Crystal & Symmetry & Case & expt. & Functional & Remark & Result \\
\hline
intermetallic Y$_{3}$Zn$_{4}$Al$_{7}$ & P$\bar{1}$ & neutral yttrium on the aluminum site (next to 5 Al, 2 Y and 3 Zn), 28-atom cell, from the pure elements & - & vdW-DF-cx & doubtful: it includes the strain energy of another functional's geometry & energy of formation 1.37 eV \\
La$_{2}$TeH$_{4}$ & R$\bar{3}$m & neutral lanthanum-site vacancy, 49-atom cell, from the pure elements & - & HSE & doubtful: it includes the strain energy of another functional's geometry & energy of formation 9.59 eV \\
Al$_{4}$CO$_{4}$ & Cmc2$_{1}$ & aluminum-site palladium (site 2 of 3), 1 in 24 & - & r²SCAN & - & total spin moment m$_{s}$ of the cell 1 μ_B; largest atomic spin magnetic moment 0.591 μ_B \\
Y4AlSe2 & Cmcm & - & - & MACE-MPA-0 (machine-learned potential) & - & K$_{0}$ 70 GPa \\
HfNbSeTe3 & Pm & neutral Nb-on-Te antisite (site 2 of 3), 24-atom cell, from the pure elements & - & PET-OMAD-S (machine-learned potential) & doubtful: it includes the strain energy of another functional's geometry & energy of formation 3.42 eV \\
Ge$_{3}$Si$_{2}$C & P3m1 & silicon-site aluminum (site 1 of 2), 1 in 18 & - & DFT-LDA & doubtful: it includes the strain energy of another functional's geometry & ΔE$_{sub}$ 0.50 eV \\
Hf$_{2}$ZrTiSe$_{8}$ (hafnium zirconium titanium selenide) & P1 & neutral selenium-site vacancy (site 6 of 8), 24-atom cell, from the pure elements & - & PET-OMAD-S+D3(BJ) (machine-learned potential) & - & energy of formation 3.17 eV \\
Y$_{2}$Ru$_{2}$BSi$_{2}$ & C2/m & boron-site chlorine, 1 in 4 & - & HSE & - & DOS within ~0.4 eV of E$_{F}$ 0.340 states/eV per atom \\
tetragonal SrHfO$_{3}$ & I4/mcm & hafnium-site platinum, 25% Pt & undoped SrHfO3 (cubic perovskite, Pm-3m): band gap = 6.1 eV & HSE & - & theoretical largest gap near E$_{F}$ 3.642 eV; theoretical energy gap between occupied and unoccupied states 3.642 eV \\
intermetallic Mg$_{5}$Zn(10$\bar{1}$0) slab & R32 & 4.6 Å film & - & r²SCAN & - & avg. NN distance r$_{NN}$ 2.871 angstrom; film thickness t from the outermost nuclear positions 3.467 angstrom; closest atom–atom distance 2.753 angstrom \\
intermetallic Ni$_{3}$Pt$_{3}$Al$_{2}$ & Fmmm & - & - & WC & - & DOS within ~0.4 eV of E$_{F}$ 0.814 states/eV per atom; electron spin polarization in an energy window around E$_{F}$ -20.11 %; largest atomic spin magnetic moment 0.391 μ_B \\
HfSnTe4 & No. 156 & Bi at the Te position (site 3 of 4), 1-in-16 replacement & - & DFT-LDA & - & DOS within ~0.4 eV of E$_{F}$ 0.458 states/eV per atom \\
Y2Pd4GaSn3 & C222 & Cu substituting for Pd (site 2 of 3), 1 in 12 & - & HSE & - & DOS within ~0.4 eV of E$_{F}$ 0.390 states/eV per atom \\
ScWO$_{4}$ (scandium tungsten oxide) & Cmmm & (0 1 0) surface, 6.9 Å film & - & MS-PBEl & - & work function φ 4.26 eV \\
MnSnSe$_{4}$ (manganese tin selenide) & P2/m & sheet, 3 layers & - & TASK & - & work function φ 5.86 eV \\
LuSbO$_{4}$ & P4/nbm & - & - & DFT-LDA & doubtful: it includes the strain energy of another functional's geometry & enthalpy of formation -2.68 eV/atom \\
Co2Pt & - & (001) film, about 11 Å thick, with Rh for the outermost Co & - & HSE & - & work function φ 5.11 eV \\
KTlCdSnTe$_{4}$ & I222 & - & - & HSE & - & cell volume per atom 34.5 A^3/atom \\
intermetallic Ti$_{3}$Cu$_{2}$Ga(1 1 0) slab & P4/mmm & 5.9 Å film & - & GGA-PBEsol & - & DOS within ~0.2 eV of E$_{F}$ 1.261 states/eV per atom \\
CdAt2 & R-3m & sheet, 2 layers & - & r2SCAN+rVV10 & - & cleaving energy 0.24 J m-2 \\
tetragonal zircon BiVO$_{4}$ & I4$_{1}$/amd & - & - & HSE & - & elastic tensor component C$_{44}$ 39.26 GPa; VRH Poisson's ratio 0.356; isotropic aggregate V$_{P}$ 5.311 km s⁻¹; shear sound speed (polycrystalline) 2.509 km s⁻¹; Θ$_{D}$ (elastic) 346.4 K \\
intermetallic ZrRhPdAl & I$\bar{4}$m2 & neutral zirconium on the rhodium site, 32-atom cell & - & r²SCAN & - & average outward displacement of the defect's nearest neighbors 0.062 angstrom; displacement d$_{max}$ of the most displaced host atom 0.112 angstrom \\
TlCoF$_{6}$ (thallium cobalt fluoride) & R$\bar{3}$ & cobalt-site scandium, 1 in 4 & - & GGA-PBEsol & - & ΔE$_{sub}$ -8.90 eV \\
YTi2Al4 & I4/mmm & - & - & PBEsol+DMFT & - & maximum PM-phase persistent d-shell moment 0.350 μ_B; largest instantaneous d-shell moment m$_{inst}$ 1.681 μ_B; quasiparticle mass enhancement 1.212 \\
NaBeP (sodium beryllium phosphide) & P4/nmm & (1 0 0) surface, 7.5 Å film & - & WC & - & ionisation energy 3.62 eV \\
BaLa$_{4}$FeCu$_{4}$O$_{13}$ & P4/m & neutral copper on the lanthanum site, 46-atom cell & - & GGA-PBEsol & doubtful & total spin moment m$_{s}$ of the cell 6.819 μ_B \\
Li$_{2}$CdGe (lithium cadmium germanide) & Fm$\bar{3}$m & neutral cadmium on the lithium site, 32-atom cell & - & GGA-PBEsol & - & DOS within ~0.4 eV of E$_{F}$ 0.250 states/eV per atom \\
intermetallic Hf$_{3}$Fe$_{2}$Cu & P4/mmm & iron-site nickel, 1 in 8 & - & v2-sregTM & doubtful: the run may have ended in a false, metastable or unconverged electronic or spin state & electron spin polarization in an energy window around E$_{F}$ 0.58 %; total spin moment m$_{s}$ of the cell 0.202 μ_B; largest atomic spin magnetic moment 0.177 μ_B \\
Ca$_{2}$BiSb (calcium bismuth antimonide) & R3m & neutral bismuth interstitial, 32-atom cell & - & GGA-PBEsol & - & DOS within ~0.4 eV of E$_{F}$ 0.323 states/eV per atom \\
Hf$_{2}$ZrVSe$_{8}$ (hafnium zirconium vanadium selenide) & P2/m & neutral hafnium-site vacancy (site 2 of 2), 24-atom cell & - & r2SCAN+D3(BJ) & - & average outward displacement of the defect's nearest neighbors -0.249 angstrom; displacement d$_{max}$ of the most displaced host atom 0.677 angstrom \\
Sc$_{8}$AgAu$_{3}$Hg$_{2}$Al$_{2}$ & Cm & - & - & r²SCAN & - & mean bond length at the Ag site for 14-fold coordination 3.158 angstrom; mean bond length at the Au site for 14-fold coordination 3.172 angstrom \\
intermetallic ZrTaCoNi$_{3}$ & R3m & - & - & WC & doubtful: it includes the strain energy of another functional's geometry & enthalpy of formation -0.31 eV/atom \\